DFT results

| compound | space group | case | theory | result |
|---|---|---|---|---|
| Na2ZnGe3 | No. 8 | - | r²SCAN | formation energy from the elements -0.14 eV atom⁻¹ |
| Zn4OTe3 | P-43m | - | r²SCAN | magnetic moment per atom 0.00 μB/atom |
| Tl3NbSe4 | I-43m | - | HSEsol | V/N 29.9 Å3/atom |
| AgPtO2 | No. 10 | temperature: 300 | Boltzmann equation in PET-OMAD, on a structure that the potential relaxed and DFT didn't | off-diagonal fraction κOD/κL at 300 K (phonon Boltzmann transport, MLFF) 2.16 %; fractional four-phonon scattering rate Γ4/Γ_tot of heat-carrying phonons at 300 K from the Boltzmann transport equation (BTE) using an ML interatomic potential 15.4 %; mean free path above which phonons carry half of the heat at 300 K (Boltzmann transport, machine-learned potential) 13.2 nm; a-axis lattice thermal conductivity at 300 K (BTE, machine-learned potential) 2.89 W/m-K; lattice contribution to the thermal conductivity along b at 300 K (Boltzmann transport, ML interatomic potential) 12.89 W/m-K; κL along c at 300 K (MLIP-BTE) 6.20 W/m-K |
| YMg4Cu | No. 65 | - | r²SCAN | formation energy from the elements -0.13 eV atom⁻¹ |
| Sr3Au2 | No. 148 | - | r²SCAN | current spin polarisation (positive for majority spin) 0.00 %; minimum directional plasma frequency 2.03 eV; plasma frequency maximized over polarization directions 2.71 eV; resistivity–MFP product 35.4 10⁻¹⁶ Ω m²; ρλ along the best axis 26.8 10⁻¹⁶ Ω m²; resistivity–mean free path product along the least favorable axis 42.2 10⁻¹⁶ Ω m² |
| Sr2AuTaO6 | No. 11 | - | r²SCAN | V/N 14.2 Å3/atom |
| La5Bi4Se | Immm | (011) surface | r²SCAN | surface energy 0.67 J m-2 |
| In5Sn2Bi5 | No. 12 | - | r2SCAN+rVV10 | incompressibility 46 GPa |
| Mg6Cu16Si7 | No. 225 | - | GGA-PBEsol | magnetic moment per atom 0.00 μB/atom |
| ScMoSi | No. 62 | - | GGA-PBEsol | ωln 25.2 meV; λ × mean-squared phonon energy 211 meV² |
| Th4N | No. 221 | - | the bands' velocities (r2SCAN, with PBEsol's spin-orbit correction) | r2SCAN plasma energy including any spin-orbit correction 4.37 eV |